Calculated properties

Q: What does r2SCAN give for W$_{5}$NiIr$_{6}$ (space group #71)?
A: The unscreened plasma energy of free electrons is 3.98 eV, the least unscreened plasma energy over polarisations is 3.05 eV, the plasmonic quality −ε1/ε2 at 633 nm is 0.02, the sunlight absorbed by an opaque piece is 35 %, the daylight through a 10 nm film is 12 % and the width of hyperbolic range is 0.00 eV.